- MnFeCo2Ni4 in Pmm2, orthorhombic, ε_biax = +2.25% in the (001) plane, all other strains zero: MACE-MPA-0 (machine-learned potential) energy relative to the unstrained cell 12.61 meV/atom, mean in-plane stress, positive in tension 7.610 GPa